Relaxed structures from a DFT study of an adatom of Br on free-standing monolayer 2H-MoSe2

They can include metastable forms and reference structures, such as a clean host or a free molecule. Learned potentials proposed many of the starting structures, and made any amorphous part.

A slab (BrMo36Se72, net moment 1 μB), relaxed in rev-vdW-DF2:
109
Lattice="19.8217 0 0 -9.9108 17.1661 0 0 0 19" pbc="T T F"
Se -0.001 1.912 6.502
Se 3.306 1.912 6.502
Se 6.608 1.907 6.507
Se 9.912 1.907 6.506
Se 13.215 1.907 6.506
Se 16.519 1.907 6.507
Se -1.651 4.77 6.506
Se 1.653 4.768 6.509
Se 4.957 4.77 6.506
Se 8.26 4.768 6.506
Se 11.564 4.768 6.506
Se 14.867 4.768 6.506
Se -3.302 7.629 6.507
Se 0.001 7.629 6.508
Se 3.304 7.629 6.507
Se 6.608 7.629 6.507
Se 9.912 7.629 6.506
Se 13.215 7.629 6.506
Se -4.953 10.488 6.506
Se -1.651 10.49 6.508
Se 1.653 10.49 6.508
Se 4.956 10.49 6.508
Se 8.258 10.488 6.506
Se 11.564 10.489 6.508
Se -6.603 13.347 6.503
Se 9.909 13.347 6.503
Se -3.303 13.351 6.509
Se 0.001 13.351 6.508
Se 3.304 13.351 6.508
Se 6.609 13.351 6.509
Se -8.258 16.211 6.51
Se -4.95 16.211 6.503
Se -1.649 16.211 6.506
Se 1.653 16.211 6.507
Se 4.954 16.211 6.506
Se 8.255 16.211 6.503
Mo 3.32 0.009 8.176
Mo 9.912 0 8.179
Mo 13.215 0 8.179
Mo 19.807 0.01 8.176
Mo -1.651 2.864 8.178
Mo 1.653 2.858 8.179
Mo 4.956 2.864 8.178
Mo 8.261 2.861 8.178
Mo 11.564 2.86 8.178
Mo 14.866 2.861 8.178
Mo -3.303 5.722 8.179
Mo 0 5.722 8.18
Mo 3.305 5.722 8.18
Mo 6.609 5.722 8.179
Mo 9.912 5.721 8.178
Mo 13.215 5.721 8.178
Mo -4.955 8.582 8.179
Mo -1.651 8.583 8.18
Mo 1.653 8.583 8.18
Mo 4.956 8.583 8.18
Mo 8.26 8.582 8.179
Mo 11.564 8.581 8.179
Mo -6.603 11.441 8.179
Mo -3.303 11.443 8.18
Mo 0.001 11.444 8.181
Mo 3.305 11.444 8.18
Mo 6.608 11.443 8.18
Mo 9.908 11.441 8.179
Mo -4.957 14.306 8.18
Mo -1.65 14.305 8.18
Mo 1.653 14.305 8.18
Mo 4.956 14.305 8.18
Mo 8.262 14.306 8.18
Mo 11.564 14.285 8.177
Mo -3.3 17.164 8.179
Mo 6.605 17.164 8.179
Se -8.258 16.214 9.786
Se -0.003 1.914 9.855
Se 3.309 1.914 9.855
Se 6.609 1.908 9.851
Se 9.912 1.907 9.852
Se 13.215 1.907 9.851
Se 16.518 1.908 9.851
Se -1.652 4.77 9.853
Se 1.653 4.767 9.852
Se 4.957 4.77 9.853
Se 8.26 4.768 9.851
Se 11.564 4.768 9.851
Se 14.867 4.768 9.851
Se -3.303 7.628 9.852
Se 0.001 7.629 9.853
Se 3.304 7.629 9.853
Se 6.608 7.628 9.852
Se 9.912 7.628 9.852
Se 13.215 7.628 9.852
Se -4.953 10.487 9.853
Se -1.651 10.49 9.853
Se 1.653 10.49 9.853
Se 4.956 10.49 9.853
Se 8.258 10.487 9.853
Se 11.564 10.488 9.851
Se -6.602 13.343 9.856
Se 9.908 13.343 9.856
Se -3.303 13.351 9.853
Se 0.001 13.351 9.853
Se 3.305 13.351 9.853
Se 6.609 13.351 9.852
Se -4.947 16.213 9.855
Se -1.649 16.212 9.853
Se 1.653 16.213 9.852
Se 4.954 16.212 9.853
Se 8.253 16.213 9.855
Br -8.241 16.379 12.498

A slab (BrMo36Se72, charge -1), relaxed in rev-vdW-DF2:
109
Lattice="19.8217 0 0 -9.9108 17.1661 0 0 0 19" pbc="T T F"
Se -0.009 1.902 6.518
Se 3.302 1.902 6.513
Se 6.607 1.903 6.516
Se 9.912 1.903 6.517
Se 13.216 1.902 6.514
Se 16.527 1.903 6.519
Se -1.652 4.759 6.525
Se 1.646 4.77 6.513
Se 4.953 4.767 6.514
Se 8.259 4.766 6.515
Se 11.566 4.767 6.515
Se 14.872 4.77 6.514
Se -3.301 7.627 6.521
Se -0.003 7.628 6.521
Se 3.3 7.631 6.516
Se 6.605 7.631 6.515
Se 9.913 7.63 6.515
Se 13.218 7.631 6.517
Se -4.953 10.492 6.521
Se -1.652 10.491 6.522
Se 1.65 10.492 6.521
Se 4.952 10.493 6.517
Se 8.259 10.494 6.515
Se 11.565 10.493 6.517
Se -6.607 13.355 6.521
Se -3.303 13.351 6.522
Se 0 13.351 6.523
Se 3.304 13.355 6.522
Se 6.604 13.356 6.514
Se 9.915 13.356 6.514
Se -8.267 16.217 6.525
Se -4.959 16.211 6.521
Se -1.651 16.21 6.521
Se 1.655 16.211 6.522
Se 4.964 16.217 6.526
Se 8.259 16.222 6.519
Mo 3.301 0 8.192
Mo 13.217 0 8.193
Mo 16.528 0.005 8.204
Mo 19.813 0.006 8.203
Mo 1.648 2.859 8.175
Mo 4.954 2.859 8.184
Mo 8.259 2.859 8.187
Mo 11.565 2.859 8.186
Mo 14.87 2.859 8.177
Mo 18.171 2.85 8.203
Mo -3.303 5.72 8.193
Mo -0.001 5.72 8.192
Mo 3.301 5.722 8.184
Mo 6.606 5.721 8.185
Mo 9.912 5.721 8.186
Mo 13.217 5.722 8.186
Mo -4.954 8.583 8.191
Mo -1.652 8.584 8.194
Mo 1.65 8.583 8.191
Mo 4.953 8.584 8.187
Mo 8.259 8.584 8.186
Mo 11.565 8.584 8.188
Mo -6.606 11.446 8.191
Mo -3.303 11.445 8.194
Mo -0.001 11.445 8.194
Mo 3.302 11.446 8.191
Mo 6.606 11.447 8.186
Mo 9.912 11.447 8.186
Mo -8.26 14.307 8.193
Mo -4.955 14.305 8.194
Mo -1.652 14.304 8.194
Mo 1.651 14.305 8.194
Mo 4.957 14.307 8.193
Mo 8.259 14.31 8.177
Mo -3.304 17.164 8.191
Mo 0.001 17.164 8.191
Se -0.002 1.906 9.887
Se 3.295 1.91 9.859
Se 6.604 1.908 9.86
Se 9.914 1.908 9.86
Se 13.223 1.91 9.86
Se 16.521 1.906 9.886
Se -1.652 4.762 9.871
Se 1.65 4.76 9.859
Se 4.952 4.767 9.855
Se 8.259 4.768 9.857
Se 11.566 4.767 9.857
Se 14.869 4.76 9.86
Se -3.303 7.626 9.865
Se 0 7.626 9.864
Se 3.303 7.626 9.86
Se 6.607 7.629 9.857
Se 9.911 7.629 9.858
Se 13.215 7.627 9.86
Se -4.956 10.49 9.864
Se -1.652 10.49 9.867
Se 1.653 10.49 9.864
Se 4.957 10.492 9.86
Se 8.259 10.494 9.857
Se 11.561 10.493 9.86
Se -6.61 13.353 9.865
Se -3.304 13.352 9.867
Se 0 13.352 9.867
Se 3.307 13.354 9.865
Se 6.614 13.358 9.86
Se 9.905 13.358 9.86
Se -8.265 16.216 9.871
Se -4.959 16.214 9.864
Se -1.652 16.213 9.864
Se 1.655 16.214 9.865
Se 4.961 16.216 9.871
Se 8.259 16.216 9.887
Br 18.174 0.964 12.487
